Simulation summary

Calculations on the Hg6Si2O7 (11-1) surface (space group C2/m) with DFT-r2SCAN yield a surface energy γ of 0.44 J m⁻². With DFT-r2SCAN, we obtain for iron silicide (Fe4Si) (space group I4/m) a net spin moment of 2.01 Bohr magnetons per atom.